Relaxed structures from a DFT study of a Ge dangling bond (backed by three Ge) near the interface of SiO2 on Ge(001)

They can include metastable forms and reference structures, such as a clean host or a free molecule. Learned potentials proposed many of the starting structures, and made any amorphous part.

A periodic cell (Ge192H7O142Si60, charge -1), relaxed in HSE06:
401
Lattice="11.3532 11.3532 0 -11.3532 11.3532 0 -0.0758 -0.4005 28.642" pbc="T T T"
O -0.022 5.697 0.377
O -5.72 11.21 0.375
O 5.634 11.21 0.373
O -0.022 17.05 0.378
Ge -1.514 10.109 0.634
Ge 9.84 10.109 0.632
Ge -4.422 6.868 0.801
Ge -4.421 18.219 0.8
Ge -1.076 4.376 0.889
Ge -1.075 15.728 0.888
Ge 3.654 3.683 1.047
Ge 4.508 10.039 1.049
Ge -4.662 12.458 1.041
Ge 6.691 12.458 1.041
Ge 3.654 15.034 1.046
Ge 1.141 6.785 1.139
Ge -6.845 10.039 1.052
Ge -9.353 13.194 1.099
Ge 2 13.194 1.099
Ge 1.141 18.138 1.137
Ge -2.919 5.469 2.158
Ge -0.182 8.571 2.155
Ge -2.919 16.819 2.158
Ge -0.182 19.925 2.153
Ge 0.054 2.728 2.301
Ge -5.704 8.327 2.325
Ge 5.648 8.326 2.322
Ge -2.912 11.261 2.269
Ge 8.442 11.261 2.267
Ge 0.055 14.08 2.301
Ge 2.72 5.461 2.424
Ge -8.506 11.285 2.37
Ge 2.848 11.284 2.369
Ge -5.889 14.074 2.369
Ge 5.464 14.074 2.369
Ge 2.72 16.814 2.423
Ge -1.543 7.024 3.582
Ge 1.323 9.836 3.647
Ge -1.543 18.377 3.581
Ge 1.323 21.189 3.646
Ge 4.185 6.938 3.719
Ge -4.258 9.767 3.719
Ge 7.094 9.767 3.716
Ge -1.464 12.675 3.658
Ge 9.889 12.675 3.656
Ge -4.329 15.465 3.658
Ge 7.024 15.466 3.656
Ge 4.185 18.29 3.719
Ge 1.321 4.116 3.878
Ge -7.137 12.619 3.878
Ge 4.216 12.619 3.877
Ge 1.321 15.47 3.877
Ge -0.137 5.621 5.11
Ge -2.878 8.359 5.145
Ge 2.736 8.393 5.085
Ge -0.062 11.245 5.106
Ge 11.291 11.246 5.105
Ge -2.903 14.067 5.097
Ge 8.451 14.068 5.095
Ge -5.722 16.887 5.12
Ge 5.633 16.887 5.12
Ge -0.139 16.973 5.11
Ge -2.879 19.712 5.143
Ge 2.736 19.746 5.084
Ge -5.688 11.175 5.178
Ge 5.665 11.174 5.176
Ge -8.582 14.046 5.241
Ge 2.77 14.045 5.24
Ge -1.521 4.169 6.526
Ge -4.321 6.956 6.546
Ge 1.328 6.988 6.541
Ge 7.03 6.957 6.547
Ge -7.182 9.779 6.536
Ge -1.46 9.802 6.537
Ge 4.172 9.779 6.537
Ge -1.521 15.522 6.528
Ge 1.327 18.34 6.54
Ge -1.463 21.156 6.535
Ge 1.329 1.276 6.587
Ge -4.286 12.634 6.557
Ge 1.331 12.628 6.588
Ge 7.067 12.634 6.555
Ge -7.136 15.486 6.579
Ge 4.219 15.484 6.577
Ge -0.087 2.743 7.943
Ge -5.758 8.364 7.947
Ge 5.593 8.363 7.949
Ge -0.089 14.093 7.944
Ge -2.919 5.55 7.988
Ge 2.767 5.559 7.958
Ge -0.063 8.4 7.996
Ge -8.591 11.203 7.973
Ge -2.882 11.211 7.968
Ge 2.76 11.201 7.976
Ge 8.468 11.211 7.968
Ge 5.631 14.048 7.984
Ge -5.722 14.051 7.984
Ge -2.923 16.902 7.988
Ge 2.766 16.908 7.954
Ge -0.066 19.753 7.991
Ge 1.352 4.127 9.38
Ge -1.494 6.968 9.408
Ge 4.187 6.963 9.385
Ge -4.342 9.791 9.358
Ge 1.35 9.814 9.424
Ge 7.007 9.793 9.358
Ge -7.165 12.623 9.384
Ge 4.191 12.618 9.384
Ge -1.479 12.66 9.36
Ge 9.872 12.664 9.356
Ge -4.322 15.479 9.412
Ge 1.355 15.475 9.378
Ge 7.037 15.475 9.408
Ge -1.499 18.324 9.405
Ge 4.19 18.312 9.378
Ge 1.346 21.169 9.415
Ge -0.08 -0.076 10.801
Ge 2.771 2.691 10.806
Ge -0.051 5.546 10.813
Ge 5.593 5.537 10.816
Ge -8.564 8.389 10.789
Ge -2.935 8.402 10.809
Ge 2.788 8.388 10.805
Ge 8.407 8.396 10.809
Ge -5.749 11.197 10.801
Ge 5.595 11.187 10.809
Ge -0.083 11.271 10.809
Ge -2.895 14.038 10.799
Ge 2.764 14.029 10.807
Ge 8.463 14.041 10.803
Ge -0.057 16.893 10.804
Ge 5.602 16.892 10.809
Ge -1.455 4.081 12.217
Ge 4.19 4.102 12.228
Ge -4.355 6.978 12.236
Ge 1.378 6.982 12.206
Ge 6.981 6.984 12.244
Ge -7.173 9.795 12.242
Ge -1.537 9.873 12.199
Ge 9.806 9.883 12.181
Ge -4.312 12.605 12.199
Ge 7.041 12.601 12.191
Ge -1.459 15.433 12.21
Ge 4.204 15.439 12.207
Ge 1.378 18.334 12.186
Ge 1.345 1.298 12.262
Ge 4.178 9.793 12.267
Ge 1.35 12.632 12.275
Ge -0.052 8.49 13.521
Ge -0.069 19.839 13.493
Ge -2.899 5.516 13.566
Ge 2.795 5.549 13.62
Ge -5.715 13.999 13.61
Ge 5.637 13.988 13.611
Ge -2.92 16.853 13.551
Ge 2.792 16.879 13.585
Ge -0.053 2.703 13.725
Ge 5.532 8.349 13.729
Ge -5.787 8.384 13.696
Ge -8.61 11.194 13.677
Ge -2.952 11.236 13.711
Ge 2.706 11.152 13.713
Ge 8.394 11.231 13.712
Ge -0.08 14.033 13.712
Ge -1.397 6.959 14.827
Ge -1.443 18.331 14.799
Ge -4.273 4.062 14.987
Ge -7.189 12.633 15.046
Ge 4.163 12.608 15.035
Ge -4.295 15.434 14.999
Ge 1.296 4.269 15.089
Ge -4.384 9.784 15.141
Ge 6.954 9.778 15.136
Ge 1.322 15.564 15.057
Ge 4.132 18.3 15.09
Ge 1.33 21.107 15.098
Ge -1.506 1.277 15.152
Ge 4.02 7.026 15.169
Ge 1.407 9.626 15.175
Ge -1.496 12.609 15.171
Ge -2.654 8.445 16.245
Ge 0.365 17.528 16.197
Ge 3.016 3.031 16.288
Ge 5.443 5.351 16.301
Ge 0.461 6.299 16.264
Ge 3.038 14.357 16.294
Ge 5.482 16.652 16.325
Ge 2.228 19.203 16.334
Ge -2.667 19.809 16.256
Ge -2.552 3.075 16.42
Ge -2.572 14.416 16.405
Ge -0.305 10.867 16.483
Ge 11 10.904 16.503
Ge -5.826 11.248 16.529
Ge 5.534 11.25 16.538
H -1.472 4.149 16.568
H -1.484 15.487 16.55
Ge 2.351 7.969 16.819
O -1.482 9.603 16.827
O -1.441 20.918 16.834
O 4.25 4.165 16.852
O 4.227 15.536 16.87
O -4.732 12.35 17.369
O 6.63 12.364 17.363
O -3.108 7.644 17.744
O -3.093 18.977 17.742
O 2.435 2.352 17.832
O -4.921 5.689 17.781
O -0.507 6.023 17.763
O -6.752 10.438 17.831
O 2.434 13.702 17.834
O -4.938 17.053 17.767
O -0.482 17.404 17.763
H 2.523 19.535 17.796
O 4.613 10.465 17.856
O -2.981 2.728 18.111
O -5.662 8.093 18.146
O 5.718 8.123 18.133
O -2.995 14.085 18.102
O -0.062 -0.024 18.207
O -0.058 11.322 18.194
Si -4.428 7.079 18.449
Si 6.924 7.078 18.44
Si -4.309 13.299 18.608
Si 7.052 13.302 18.61
O 1.233 4.485 18.779
O 1.262 15.861 18.759
Si -6.183 9.396 18.935
Si 5.176 9.402 18.944
O -5.477 14.323 19.006
O 5.89 14.335 19.005
Si 2.227 3.277 19.132
Si 2.23 14.635 19.129
Si 0.123 5.58 19.171
Si 0.15 16.947 19.171
O -2.391 10.579 19.353
O 8.96 10.579 19.352
Si -0.787 10.738 19.514
Si 10.561 10.741 19.53
O 3.575 3.976 19.645
O -4.941 10.011 19.736
O 3.582 15.311 19.655
O 6.413 10.013 19.758
O 0.8 6.86 19.9
O -0.275 9.257 19.899
O 0.823 18.234 19.89
O -0.271 20.616 19.91
O -7.294 8.911 19.986
O 4.074 8.901 19.993
O -4.047 12.46 19.957
O 7.306 12.461 19.958
O -4.087 18.359 20.043
O -0.982 4.91 20.124
O -4.083 7.004 20.051
Si -6.285 15.096 20.141
Si 5.08 15.096 20.146
O -0.954 16.275 20.12
Si -3.709 10.909 20.206
Si 7.646 10.911 20.215
O 1.676 2.394 20.371
O 1.649 13.766 20.361
O -5.731 16.55 20.486
O 5.613 16.558 20.489
O -0.486 11.743 20.747
O -0.496 0.391 20.762
Si 0.505 8.184 20.774
Si 0.513 19.544 20.783
O -1.803 2.632 21.235
Si -4.461 5.88 21.161
O -1.786 13.993 21.212
Si -4.454 17.232 21.152
Si -1.779 4.245 21.343
O -3.284 4.796 21.311
O 1.869 8.874 21.31
Si -1.764 15.603 21.331
O -3.265 16.159 21.294
O 1.872 20.238 21.324
Si -7.941 8.412 21.367
Si 3.408 8.404 21.364
O 3.386 6.781 21.496
O 3.388 18.141 21.497
O -6.28 14.319 21.562
O 5.095 14.318 21.566
O 1.7 4.545 21.849
O -3.492 10.646 21.778
O 7.881 10.653 21.784
O 1.701 15.906 21.848
Si -0.901 1.456 21.895
Si 1.641 2.901 21.909
Si -0.895 12.808 21.877
Si 1.636 14.261 21.903
O -0.282 7.692 22.112
O -0.272 19.034 22.112
Si 2.682 5.696 22.48
Si 2.689 17.052 22.481
O 0.373 2.177 22.569
O 6.504 6.394 22.647
O -7.156 9.096 22.606
O 4.183 9.088 22.611
O 0.374 13.528 22.566
O -1.042 4.614 22.741
O -4.856 6.401 22.655
O -1.033 15.966 22.735
O -8.473 13.792 22.82
O 2.885 13.792 22.796
Si -7.1 14.633 22.921
Si 4.259 14.629 22.916
O -1.672 12.028 23.064
O 9.686 12.029 23.089
O 3.882 4.843 23.168
Si -3.157 11.42 23.153
Si 8.199 11.421 23.166
O 3.888 16.193 23.161
O -4.162 12.66 23.39
O 7.189 12.658 23.397
O 1.773 6.577 23.488
O 1.783 17.931 23.494
Si 0.378 7.412 23.567
O -6.485 11.516 23.559
O 4.869 11.508 23.561
Si 0.385 18.76 23.572
Si -6.992 10.029 23.916
Si 4.356 10.021 23.918
O -6.225 14.094 24.143
O 5.119 14.085 24.145
Si -1.432 5.166 24.199
O -3.015 5.375 24.158
Si -4.289 6.334 24.179
O 0.642 8.848 24.244
Si -5.538 12.641 24.223
Si 5.811 12.635 24.227
Si -1.426 16.513 24.195
O -3.008 16.725 24.151
Si -4.284 17.682 24.171
O 0.642 20.198 24.246
O -3.368 10.375 24.362
O 7.981 10.371 24.369
O -0.654 6.556 24.459
O -0.647 17.901 24.46
O -3.824 7.82 24.561
O 7.532 7.816 24.554
O -8.435 10.203 24.603
O 2.918 10.203 24.613
O -5.852 9.416 24.899
O 5.499 9.405 24.898
Si -4.254 9.262 25.123
Si 7.096 9.253 25.123
Si -9.707 9.514 25.301
Si 1.643 9.513 25.304
O -1.128 4.151 25.424
O -5.219 5.736 25.386
O -1.124 15.497 25.418
O -5.213 17.085 25.38
O -5.249 12.374 25.798
O 6.101 12.372 25.802
O -3.049 13.803 26.071
O 8.301 13.806 26.072
O 2.222 8.335 26.248
O -10.541 10.587 26.188
O 0.807 10.585 26.191
O 2.229 19.691 26.246
Si -2.151 3.697 26.595
H -1.734 7.901 26.632
Si -2.147 15.047 26.592
H -1.734 19.249 26.632
O -3.842 9.311 26.695
O 7.506 9.297 26.697
Si -4.817 4.987 26.787
Si -4.471 13.418 26.759
Si 6.879 13.419 26.761
O -5.336 14.803 26.844
O 6.012 14.803 26.843
Si -4.812 16.339 26.782
O -3.189 4.92 26.939
O -3.183 16.273 26.933
Si -2.71 8.516 27.555
Si 8.644 8.511 27.556
Si 2.442 8.357 27.839
Si -10.538 10.865 27.787
Si 0.814 10.864 27.79
Si 2.443 19.71 27.838
O -1.416 3.244 27.948
O -1.412 14.597 27.946
O -5.413 5.755 28.089
O 5.946 5.759 28.082
O -9.684 12.205 28.07
O 1.669 12.204 28.07
O -7.409 8.788 28.219
O 3.943 8.79 28.215
O -4.155 12.824 28.209
O 7.197 12.828 28.21
H 3.927 14.988 28.249
H 3.927 3.637 28.25
O 2.051 6.918 28.414
O 2.047 18.272 28.409
O -9.883 9.519 28.463
O 1.468 9.518 28.465
O -0.606 11.023 28.537
O 10.748 11.023 28.532
O -3.329 7.455 28.582
O -3.321 18.806 28.59
